Simulation summary

According to PBE+D3(BJ), a sheet of InGaSeTe (remark: doubtful) has an electron affinity of 4.46 eV.
At the r²SCAN+D3(BJ) level, a nanosheet of tin zinc telluride (SnZnTe2) (double layer, interlayer rotation 180°, Te–Te eclipsed across the interface) (remark: doubtful) shows an electron affinity of 5.55 eV.
At the optB86b-vdW level, a nanosheet of molybdenum disulphide shows an electron affinity of 4.29 eV.
At the PBEsol+D3(BJ) level, a nanosheet of BiSbTe3 (double layer, interlayer rotation 180°, Te–Te eclipsed across the interface) (remark: doubtful) shows an electron affinity of 4.33 eV.
At the LDA level, a nanosheet of gallium selenide (2L, parallel, top-layer Se over bottom-layer Ga) shows an electron affinity of 4.10 eV.
At the HSE06@PBE level, a nanosheet of lead(II) bromide shows an electron affinity of 3.95 eV.
According to r2SCAN, a nanosheet of Zn2PBr (2L, parallel, top-layer Br over bottom-layer Zn) has an electron affinity of 3.80 eV.
At the rev-vdW-DF2 level, a nanosheet of Bi2SeTe2 (remark: doubtful) shows an electron affinity of 5.02 eV.
At the LDA level, a nanosheet of Sb2SeTe2 (remark: doubtful) shows an electron affinity of 4.63 eV.
According to MS2, a nanosheet of NiClBr (two monolayers stacked with a 180° twist, chlorine above bromine) (remark: doubtful) has an electron affinity of 4.33 eV.
At the LDA level, a nanosheet of tungsten disulfide (two monolayers stacked with a 180° twist, sulfur above tungsten) shows an electron affinity of 4.16 eV.
At the PBE level, a nanosheet of GeBi2Te4 (2L, parallel, top-layer Te over bottom-layer Bi) shows an electron affinity of 3.91 eV.
At the PBE+D4 level, a sheet of InSe (two layers, turned 180°, Se over a hollow) shows an electron affinity of 4.62 eV.
At the LDA level, a nanosheet of cadmium iodide (double layer, interlayer rotation 180°, I over a subsurface I site) shows an electron affinity of 4.02 eV.
At the PBE+D3(BJ) level, a nanosheet of Ga2SeS (two monolayers stacked with a 180° twist, sulfur above gallium) (remark: doubtful) shows an electron affinity of 3.76 eV.
According to PBE+D3(BJ), a nanosheet of platinum diselenide (bilayer, 0° twist, Se over deeper-lying Se) has an electron affinity of 4.59 eV.
According to r²SCAN+rVV10, a nanosheet of BiSbSeTe2 (remark: doubtful) has an electron affinity of 4.37 eV.
According to r²SCAN+rVV10, a nanosheet of tungsten diselenide has an electron affinity of 3.53 eV.
According to PBE+D3(BJ), a nanosheet of cadmium fluoride (double layer, interlayer rotation 180°, F–F eclipsed across the interface) has an electron affinity of 5.23 eV.
According to HSE06@PBE, a nanosheet of molybdenum ditelluride (bilayer, 0° twist, Te atop Te) has an electron affinity of 3.46 eV.
At the PBE+D3(BJ) level, a nanosheet of nickel(II) bromide (bilayer, 0° twist, Br over deeper-lying Br) shows an electron affinity of 5.24 eV.
At the PBE level, a nanosheet of WSSe (2L, parallel, top-layer S over bottom-layer W) (remark: doubtful) shows an electron affinity of 3.22 eV.
According to PBE, a nanosheet of titanium diselenide has an electron affinity of 5.56 eV.
According to r²SCAN+rVV10, a nanosheet of PtSSe (bilayer, 0° twist, Se atop Se) (remark: doubtful) has an electron affinity of 5.42 eV.
At the r²SCAN+D3(BJ) level, a nanosheet of BiSbS3 (two monolayers stacked with a 180° twist, sulfur above bismuth) (remark: doubtful) shows an electron affinity of 5.24 eV.
According to PBE+D3, a nanosheet of cadmium bromide (double layer, interlayer rotation 180°, Br–Br eclipsed across the interface) has an electron affinity of 4.10 eV.
According to PBE+D3(BJ), a nanosheet of platinum disulfide (double layer, interlayer rotation 180°, S–S eclipsed across the interface) has an electron affinity of 4.65 eV.
At the PBE+D2 level, a nanosheet of In2SeS (two monolayers stacked with a 180° twist, selenium above indium) (remark: doubtful) shows an electron affinity of 4.85 eV.
According to r2SCAN, a nanosheet of indium gallium sulfide (InGaS2) (bilayer, 0° twist, S atop S) (remark: doubtful) has an electron affinity of 4.72 eV.
At the SCAN level, a nanosheet of gallium(II) sulfide (two monolayers stacked with a 180° twist, sulfur above gallium) shows an electron affinity of 3.81 eV.
According to LDA+U, a nanosheet of cobalt bromide has an electron affinity of 4.81 eV.
According to LDA, a nanosheet of ZrSeTe (2L, parallel, top-layer Te over bottom-layer Se) (remark: doubtful) has an electron affinity of 5.49 eV.